First-principles data

1. La2Zn6Ge3 in P-62m, hexagonal, n-type carriers: r2SCAN + SOC (remark: The undoped crystal's own electrons and holes change the coefficient by 10 μV/K or more up to 10²¹ per cm³ at 300 K, up to 10²¹ at 600 K and up to 10²¹ at 900 K, and the second set's often at heavier doping and lower temperature too. Those values hang on the overlap, and on giving electrons and holes the same relaxation time. r2SCAN can close a real gap. HSE06 gives these bands no gap) Seebeck coefficient at 900 K (doping 1e+18 per cm³) -25 μV/K, Seebeck coefficient at 900 K (doping 1e+19 per cm³) -26 μV/K, Seebeck coefficient at 900 K (doping 1e+20 per cm³) -34 μV/K, Seebeck coefficient at 900 K (doping 1e+21 per cm³) -51 μV/K
2. paratellurite (TeO2), hole-type charge carriers: HSE06 + SOC Seebeck coefficient at 600 K (doping 1e+18 per cm³) 788 μV/K, Seebeck coefficient at 600 K (doping 1e+19 per cm³) 589 μV/K, Seebeck coefficient at 600 K (doping 1e+20 per cm³) 391 μV/K, Seebeck coefficient at 600 K (doping 1e+21 per cm³) 195 μV/K
3. ZnGaAlTeSe3 in P1, triclinic, T/K = 600: r2SCAN+rVV10 lattice thermal conductivity within one 100 nm grain (a) 2.1 W/(m K), lattice thermal conductivity within one 100 nm grain (b) 2.1 W/(m K), lattice thermal conductivity within one 100 nm grain (c) 2.6 W/(m K)
4. Ba2BiInTe5 in Cmc21: r2SCAN+rVV10 non-polar reference's energy above the crystal 105 meV/atom
5. CsZn4As3 in P4/mmm: r²SCAN (remark: without LO-TO splitting) top optical phonon 231 cm-1
6. wurtzite AlP: r²SCAN electron Frohlich coupling 0.306, electron polaron binding 19 meV, electron polaron mass 0.35 m_e, hole Frohlich coupling 0.411, hole polaron binding 25 meV, hole polaron mass 1.0 m_e
7. Li2ZnW2O8 in P-1, triclinic: r²SCAN vibrational free energy (50 K) 72 meV/atom, vibrational free energy (100 K) 71 meV/atom, vibrational free energy (200 K) 62 meV/atom, vibrational free energy (298 K) 47 meV/atom, vibrational free energy (600 K) -35 meV/atom, vibrational free energy (1000 K) -199 meV/atom
8. Cs3CdCl5 in I4/mcm, tetragonal: r2SCAN+rVV10 vibrational free energy (50 K) 17 meV/atom, vibrational free energy (100 K) 7 meV/atom, vibrational free energy (200 K) -26 meV/atom, vibrational free energy (298 K) -71 meV/atom, vibrational free energy (600 K) -253 meV/atom, vibrational free energy (1000 K) -554 meV/atom
9. ordered Mg0.5Zn0.5S in Pmn2_1, orthorhombic, hole-type charge carriers: HSE06 + SOC Seebeck coefficient at 900 K (doping 1e+18 per cm³) 755 μV/K, Seebeck coefficient at 900 K (doping 1e+19 per cm³) 557 μV/K, Seebeck coefficient at 900 K (doping 1e+20 per cm³) 361 μV/K, Seebeck coefficient at 900 K (doping 1e+21 per cm³) 179 μV/K
10. perovskite NaNiF3: r2SCAN+U vibrational free energy (50 K) 48 meV/atom, vibrational free energy (100 K) 46 meV/atom, vibrational free energy (200 K) 35 meV/atom, vibrational free energy (298 K) 14 meV/atom, vibrational free energy (600 K) -89 meV/atom, vibrational free energy (1000 K) -284 meV/atom
11. CrNbO4 in I41md, at 600 K: r2SCAN+U lattice thermal conductivity (a) 4.4 W/(m K), lattice thermal conductivity (b) 4.4 W/(m K), lattice thermal conductivity (c) 5.2 W/(m K)
12. antifluorite Mg2Ge in Fm-3m, holes: r2SCAN + SOC (remark: The undoped crystal's own electrons and holes change the coefficient by 10 μV/K or more up to 10¹⁹ per cm³ at 600 K and up to 10²⁰ at 900 K, and the second set's often at heavier doping and lower temperature too. Those values, of which some even have their sign reversed, hang on the gap, and on giving electrons and holes the same relaxation time. r2SCAN usually makes a gap too narrow. HSE06 gives these bands a gap of 0.44 eV) Seebeck coefficient at 900 K (doping 1e+18 per cm³) -23 μV/K, Seebeck coefficient at 900 K (doping 1e+19 per cm³) 140 μV/K, Seebeck coefficient at 900 K (doping 1e+20 per cm³) 280 μV/K, Seebeck coefficient at 900 K (doping 1e+21 per cm³) 124 μV/K
13. LaPtGe2 in Cmcm: r²SCAN plasma energy (a) 5.1 eV, plasma energy (b) 3.0 eV, plasma energy (c) 4.8 eV
14. Sr2BiAlS5 in Cmc2_1, orthorhombic: r2SCAN + SOC undoped Seebeck coefficient (900 K) -143 μV/K
15. ZrVGe in I4/mmm: r²SCAN rms displacement along one axis at 298 K (Zr) 0.062 Å, rms displacement along one axis at 298 K (V) 0.071 Å, rms displacement along one axis at 298 K (Ge) 0.064 Å
16. ω-Zr in P6/mmm: r²SCAN highest phonon energy 26 meV